DFT results

VNb5Sn2 in P-4m2, +1.6% biaxial strain in the (100) plane | rSCAN (remark: doubtful: the cells may differ in a second way, such as a distortion that only some of them made, so their differences needn't come from the stated change) | electronic DOS in a window of about ±0.2 eV centered on the Fermi energy 1.201 states/eV per atom
Pb₄Hf₃RuO₁₂ in P4/mmm | HSE | calculated bandgap 0.0 eV
Ru₅Pt₄ in I4/mmm, +2% uniaxial strain along [110] | PBEsol+DMFT | largest paramagnetic-state d-shell local moment at long times 0.166 μ_B | max. instantaneous d moment 1.600 μ_B | quasiparticle mass enhancement 1.175
Co₈Pt in I4/mmm, on the lattice of Co8Ni | MACE-MPA-0 (machine-learned potential) | elastic tensor component C44 180.8 GPa | Poisson's ratio (Voigt–Reuss–Hill average) 0.305 | aggregate compressional wave velocity VP 6.582 km/s | polycrystalline transverse sound velocity 3.485 km/s | Debye temperature from elastic constants 522.7 K
Cd₃HfRh₈ in P3m1 | r²SCAN+SOC | electronic DOS in a window of about ±0.4 eV centered on the Fermi energy 0.719 states/eV per atom
L12 Cu3Ag in Pm-3m | SCAN (remark: doubtful: it includes the strain energy of another functional's geometry) | formation enthalpy 0.1 eV/atom
HfZrSi₂C₄ in P3m1, +4.5% biaxial strain in the (0001) plane, other dimensions held | HSE | calculated lowest direct band-gap energy E_dir 1.811 eV | median optical transition energy 5.121 eV
orthorhombic tantalum(V) nitride, -3% uniaxial strain along [001] | mTASK | calculated bandgap 1.9 eV
MgVN₂ in P6₃/mmc | AM05 | electronic DOS in a window of about ±0.2 eV centered on the Fermi energy 0.466 states/eV per atom | spin polarization near the Fermi level -24.81 % | largest atomic spin magnetic moment 0.503 μ_B
Au₂CuAs in P4/mmm | HSE | electronic DOS in a window of about ±0.2 eV centered on the Fermi energy 0.249 states/eV per atom
Ca₃MgSi₆ in Pm | HSE | calculated bandgap 0.0 eV
Mn₂FeGaN in P4/mmm | WC (remark: doubtful: it includes the strain energy of another functional's geometry) | formation enthalpy -0.3 eV/atom
NbCuCo in P6₃/mmc | HSE | electronic DOS in a window of about ±0.2 eV centered on the Fermi energy 0.581 states/eV per atom
CoNi₅ in P-62m, +1% biaxial strain in the (0001) plane | GGA-PBEsol | total magnetic moment per atom 0.8 μB/atom
MnRu₃Ga₄ in P4/mmm | GGA-PBEsol | polycrystalline transverse sound velocity 2.925 km/s | Debye temperature from elastic constants 411.3 K
SbGa₃N₂P₂ in P3m1 | MACE-MPA-0 (machine-learned potential) | formation enthalpy 0.0 eV/atom
GaAlP₂ in P3m1 | GGA-PBEsol | V/N 20 Å^3/atom
Mn₂FePtPd₂ in P4mm, +1.5% uniaxial strain along [110] | GGA-PBEsol (remark: not the ground state) | reflectivity R(λ = 589 nm) 54.97 % | index of refraction at 589 nm 2.825 | extinction coefficient κ (λ = 589 nm) 3.235 | index of refraction at 193 nm 1.041 | extinction coefficient κ (λ = 193 nm) 1.748
FePdS₂ in P-6m2, at 16 GPa | BEEF-vdW (remark: doubtful) | V/N 14 Å^3/atom
AuInSe2 in R-3m | rev-vdW-DF2 | V/N 28 Å^3/atom
RhCu₇ in Fm-3m | GAM | V/N 13 Å^3/atom
SnInO₄ in I-4m2 | optB88-vdW | electronic DOS in a window of about ±0.2 eV centered on the Fermi energy 1.267 states/eV per atom
Ti3InN in Pm-3m, -2.4% uniaxial strain along [001] | GGA-PBEsol | ΔE vs. the undeformed cell 1.349 meV atom⁻¹ | uniaxial normal stress (compression negative) -2.386 GPa
BaFe₄O₇ in P6₃/m, +1.5% uniaxial strain along [1-100] | HSE (remark: not the ground state) | calculated bandgap 2.5 eV